[LDA] Al2InGaP2As2 in R3m, 2 + 2 superlattice: conduction-band effective mass = 0.09 mₑ
[PBE] ordered Mg₀.₅Cd₀.₂₅Zn₀.₂₅S in C2/m (remark: doubtful: it includes the strain energy of another functional's geometry): ΔHf = -0.95 eV atom⁻¹